Calculated properties

Formula  System  Method  Remark  Magnetisation integrated within the CuF group's atomic spheres at t = 15.46 fs [Bohr magnetons]  Magnetisation integrated within the CuF group's atomic spheres at t = 31.11 fs [Bohr magnetons]  Magnetisation integrated within the CuF group's atomic spheres at t = 47.9 fs [Bohr magnetons]  Magnetisation integrated within the CuF group's atomic spheres at t = 70.34 fs [Bohr magnetons]  Magnetisation integrated within the CuF group's atomic spheres at t = 93.23 fs [Bohr magnetons]  Magnetisation integrated within the CuF group's atomic spheres at t = 119.38 fs [Bohr magnetons]
initially clean Cu(111) with 6.1 F atoms added per nm²  recoil ejection of CuF from the surface, collective kick of the CuF unit (shared ligands in) along the surface normal, outward, 9 Cu–Cu and 2 F–Cu bonds to the surface, Cu at −1.44 Å relative to the highest atom, 0.66 nm² cell, 0 K, one 5.356 eV trajectory  r²SCAN molecular dynamics  may be off, as the trajectory didn't conserve energy well  0.00  0.00  0.00  0.00  0.00  0.00